Computed values

[PBEsol+D3] AsS [F-43m] (remark: doubtful: it includes the strain energy of another functional's geometry): energy relative to the C2/c phase = 584.0 meV per atom